Computed values

Cu1 Ni1(110) slab (No. 12), 9.5-Å-thick slab
functional: r2SCAN
remark: doubtful: it includes the strain energy of another functional's geometry
surface energy σ: 2.2 J m-2

scandium tantalate (No. 65), neutral oxygen-site vacancy (VO) (next to 2 Sc and 1 Ta), 24-atom supercell
functional: HSE03
computed maximum bandgap in the neighbourhood of the Fermi energy: 3.400 eV
computed HOMO-LUMO energy gap ΔE$_{HL}$: 0.000 eV

Ga5 Pd1 (No. 140), lead dopant on a gallium site (PbGa) (2-fold site), 1 in every 20 substituted
functional: PBE
remark: doubtful: it includes the strain energy of another functional's geometry
ΔE$_{sub}$: 1.2 eV

ordered Na$_{0.75}$Li$_{0.25}$AlO$_{2}$ (No. 5), neutral oxygen-site vacancy (VO) (site 3 of 4), 32-atom cell, μ$_{i}$ = μ$_{i}$(pure element)
functional: r2SCAN
E$_{form}$: 6.5 eV